crystal & system & method & remark & log10 of the backward rate constant in s⁻¹ (300 °C, per site at unit coverages) \\
\hline
elementary step SiI$_2$N(C(CH$_3$)(NCH$_3$))(CH$_3$)* → SiI$_2$* + Me-amd* on CoSi$_2$(110) with mixed Co/Si termination & Me-amd: N,N'-dimethylacetamidinate & harmonic transition-state theory on RPBE//rev-vdW-DF2 & an adsorbate has partly split & 4.4 \\
CH$_3$NCH$_2$CH(CH$_3$)O* → CH$_3$CHCH$_2$NCH$_3$* + O* step on the (101) face of Al/Cu-terminated θ-CuAl$_2$ & - & harmonic transition-state theory on r²SCAN+rVV10//rev-vdW-DF2 & the same calculation in rev-vdW-DF2 missed its lab check on barriers; the surface itself rearranges & -1.0 \\
the reaction SiI3N(CH3)2* → N(CH3)2* + SiI3* on Si-terminated hexagonal MoSi2(10-11) & - & harmonic transition-state theory on rev-vdW-DF2 & this method missed its lab check on barriers; the surface itself rearranges; an adsorbate has partly split & -8.9 \\
reaction Ru(dmbd)(CO)3* → Ru(dmbd)(CO)2* + CO* on Ru(10-15) & dmbd: 2,3-dimethylbutadiene & harmonic transition-state theory on r²SCAN+rVV10//rev-vdW-DF2 & the same calculation in rev-vdW-DF2 missed its lab check on barriers; a bond is so stretched that an adsorbate may be little more than its pieces; an earlier saddle may be higher; it probably has a faster way to split & 1.8 \\